DFT results

[r²SCAN+U+rVV10 shifted to the HSE06 gap] NiO2 in P63mc: theoretical onset above band gap = 0.26 eV, onset of direct absorption at 10 per μm = 3.13 eV, direct absorption at 589 nm = 0.00 per μm, efficiency of an ideal solar cell 0.5 μm thick by direct absorption = 6.4 %
[r²SCAN shifted to the HSE06 gap] RaPt2S4 in P21/m: theoretical onset above band gap = 0.16 eV, onset of direct absorption at 10 per μm = 2.84 eV, direct absorption at 589 nm = 0.00 per μm, efficiency of an ideal solar cell 0.5 μm thick by direct absorption = 14.8 %
[r²SCAN shifted to the HSE06 gap] Na6CuCl8 in I4/mmm: theoretical onset above band gap = 0.55 eV, onset of direct absorption at 10 per μm = 3.82 eV, direct absorption at 589 nm = 0.00 per μm, efficiency of an ideal solar cell 0.5 μm thick by direct absorption = 2.4 %
[r²SCAN shifted to the HSE06 gap] rhombohedral AgCrSe2 (silver chromium diselenide) in R3m: theoretical onset above band gap = 0.68 eV, onset of direct absorption at 10 per μm = 1.99 eV, direct absorption at 589 nm = 19 per μm, efficiency of an ideal solar cell 0.5 μm thick by direct absorption = 13.9 %
[r²SCAN+rVV10 shifted to the HSE06 gap] monoclinic C18H14BrNO in P2_1: theoretical onset above band gap = 0.02 eV, onset of direct absorption at 10 per μm = 2.49 eV, direct absorption at 589 nm = 0.00 per μm, efficiency of an ideal solar cell 0.5 μm thick by direct absorption = 12.7 %
[r²SCAN+U+rVV10 shifted to the HSE06 gap] W6PCl17 in C2: theoretical onset above band gap = 0.01 eV, onset of direct absorption at 10 per μm = 1.85 eV, direct absorption at 589 nm = 3.3 per μm, efficiency of an ideal solar cell 0.5 μm thick by direct absorption = 30.8 %
[r²SCAN+rVV10 shifted to the HSE06 gap] K2CdPuS4 in P2/m: theoretical onset above band gap = 0.23 eV, onset of direct absorption at 10 per μm = 1.90 eV, direct absorption at 589 nm = 8.8 per μm, efficiency of an ideal solar cell 0.5 μm thick by direct absorption = 25.3 %
[r²SCAN+rVV10 shifted to the HSE06 gap] hexagonal WMo3Te2Se6 in P-6m2: theoretical onset above band gap = 0.58 eV, onset of direct absorption at 10 per μm = 1.78 eV, direct absorption at 589 nm = 24 per μm, efficiency of an ideal solar cell 0.5 μm thick by direct absorption = 17.2 %
[r²SCAN+rVV10 shifted to the HSE06 gap] orthorhombic LaPTe in Pnma: theoretical onset above band gap = 0.28 eV, onset of direct absorption at 10 per μm = 1.72 eV, direct absorption at 589 nm = 14 per μm, efficiency of an ideal solar cell 0.5 μm thick by direct absorption = 23.7 %
[r²SCAN+rVV10 shifted to the HSE06 gap] orthorhombic Y2Te2Se in Ibam: theoretical onset above band gap = 1.10 eV, onset of direct absorption at 10 per μm = 2.63 eV, direct absorption at 589 nm = 2.7 per μm, efficiency of an ideal solar cell 0.5 μm thick by direct absorption = 3.9 %
[r²SCAN+rVV10 shifted to the HSE06 gap] Tl3PmHo2Se6 in C2/m (remark: 4f levels left out): theoretical onset above band gap = 1.07 eV, onset of direct absorption at 10 per μm = 3.41 eV, direct absorption at 589 nm = 0.00 per μm, efficiency of an ideal solar cell 0.5 μm thick by direct absorption = 4.5 %
[r²SCAN+rVV10 shifted to the HSE06 gap] monoclinic CsK2Np3S8 in Pc: theoretical onset above band gap = 0.15 eV, onset of direct absorption at 10 per μm = 1.81 eV, direct absorption at 589 nm = 13 per μm, efficiency of an ideal solar cell 0.5 μm thick by direct absorption = 28.1 %
[r²SCAN+rVV10 shifted to the HSE06 gap] trigonal SrMg2Sb2 in P-3m1: theoretical onset above band gap = 0.90 eV, onset of direct absorption at 10 per μm = 2.57 eV, direct absorption at 589 nm = 0.00 per μm, efficiency of an ideal solar cell 0.5 μm thick by direct absorption = 8.4 %
[r²SCAN shifted to the HSE06 gap] BiAuO2 in C2/m: theoretical onset above band gap = 0.75 eV, onset of direct absorption at 10 per μm = 3.50 eV, direct absorption at 589 nm = 0.00 per μm, efficiency of an ideal solar cell 0.5 μm thick by direct absorption = 5.8 %
[r²SCAN+rVV10 shifted to the HSE06 gap] TaCu3Po2Se2 in Cmm2: theoretical onset above band gap = 0.64 eV, onset of direct absorption at 10 per μm = 2.41 eV, direct absorption at 589 nm = 0.73 per μm, efficiency of an ideal solar cell 0.5 μm thick by direct absorption = 13.2 %
[r²SCAN+rVV10 shifted to the HSE06 gap] orthorhombic KPbPaS4 in Imma: theoretical onset above band gap = 0.33 eV, onset of direct absorption at 10 per μm = 3.11 eV, direct absorption at 589 nm = 0.00 per μm, efficiency of an ideal solar cell 0.5 μm thick by direct absorption = 5.9 %